First-principles data

With RPBE, we obtain for Mo diffusion along the (11-23)[1-100] symmetric tilt grain boundary in hcp Ru (remark: the same calculation in r2SCAN missed its lab check) an activation energy including any defect formation (along [1-100]) of 2.49 eV and an activation energy including any defect formation (along [11-2-2]) of 2.74 eV.

With RPBE, we obtain for migration of Sn along a Σ3 [1-10](111) symmetric tilt grain boundary in fcc-Rh (remark: the same calculation in r2SCAN missed its lab check) an activation energy including any defect formation (along [1-10]) of 2.85 eV, an activation energy including any defect formation (along [11-2]) of 2.85 eV, an activation energy in the easiest direction minus the bulk's of -0.32 eV and an activation energy in the easiest direction minus the bulk's, plus the segregation energy of -0.34 eV.